Calculated properties

When Cd2MgSTe2 (space group I-4m2) is calculated with DFT (r2SCAN), the frequency of the lowest Γ-point optical mode (negative values denote imaginary frequencies) is 42.74 1/cm, the orientation-averaged phonon thermal conductivity at 300 K is 5.701 W m-1 K-1, the κ_L (⊥ c, 300 K) is 6.434 W m-1 K-1 and the isotopically pure lattice thermal conductivity κ_pure at 300 K, averaged over x, y and z is 5.840 W m-1 K-1.
We ran optPBE-vdW on monoclinic niobium arsenide NbAs2 (space group C2/m) (+1% biaxial strain in the (001) plane) and found that its frequency of the lowest Γ-point optical mode (negative values denote imaginary frequencies) is 124.5 1/cm.
We ran DFT (PBEsol) on anatase HfO2 (space group I41/amd) (+1% uniaxial strain along [001]) and found that its frequency of the lowest Γ-point optical mode (negative values denote imaginary frequencies) is 116.0 1/cm, its orientation-averaged phonon thermal conductivity at 300 K is 16.49 W m-1 K-1, its κ_L (⊥ c, 300 K) is 20.27 W m-1 K-1, its lattice thermal conductivity in the c direction at 300 K is 8.921 W m-1 K-1 and its isotopically pure lattice thermal conductivity κ_pure at 300 K, averaged over x, y and z is 16.55 W m-1 K-1. Measurements on unstrained HfO2 (monoclinic, P21/c) find a thermal conductivity of 1.14 W/(m K). Measurements on unstrained HfO2 (phase not stated) find a thermal conductivity of 1.7 W/(m K) (typical insulator ceramic).
We ran DFT (r2SCAN) on orthorhombic copper tin sulfide Cu2SnS3 (space group Imm2) (at 3 GPa) and found that its frequency of the lowest Γ-point optical mode (negative values denote imaginary frequencies) is 62.37 1/cm.
We ran PET-MAD-S 1.6 (machine-learned potential) on trigonal Cd3Zn3Se2Te4 (space group P3m1) and found that its frequency of the lowest Γ-point optical mode (negative values denote imaginary frequencies) is 21.13 1/cm.
When tetragonal aluminum telluride Al2Te3 (space group I41md) is calculated with DFT (r2SCAN), the frequency of the lowest Γ-point optical mode (negative values denote imaginary frequencies) is 36.19 1/cm.
We ran PBE0+SOC on rhombohedral zinc lead fluoride ZnPbF6 (space group R-3) and found that its frequency of the lowest Γ-point optical mode (negative values denote imaginary frequencies) is 91.20 1/cm.
We ran r²SCAN+D4 on monoclinic Sr2P2O7 (space group C2/m) (+2.25% shear strain between [001] and [010]) and found that its frequency of the lowest Γ-point optical mode (negative values denote imaginary frequencies) is 43.14 1/cm, its direction-averaged optical dielectric constant is 2.576 and its directionally averaged long-wavelength refractive index is 1.605.
When 3R-GaAgO2 (+2% uniaxial strain along [11-20]) is calculated with DFT (PBEsol), the frequency of the lowest Γ-point optical mode (negative values denote imaginary frequencies) is 84.59 1/cm.
When YRh3P (space group I4mm) is calculated with hybrid DFT (HSE06), the frequency of the lowest Γ-point optical mode (negative values denote imaginary frequencies) is 108.8 1/cm.
We ran MACE-MPA-0+D3(BJ) (machine-learned potential) on trigonal Sn2ZrS2Se4 (space group P3m1) (+2.4% uniaxial strain along [0001]) and found that its frequency of the lowest Γ-point optical mode (negative values denote imaginary frequencies) is 16.36 1/cm.
When cristobalite-type PNO (space group I212121) (-1% biaxial strain in the (010) plane) is calculated with DFT (r2SCAN), the frequency of the lowest Γ-point optical mode (negative values denote imaginary frequencies) is 237.0 1/cm, the orientation-averaged phonon thermal conductivity at 300 K is 60.05 W m-1 K-1 and the isotopically pure lattice thermal conductivity κ_pure at 300 K, averaged over x, y and z is 60.12 W m-1 K-1.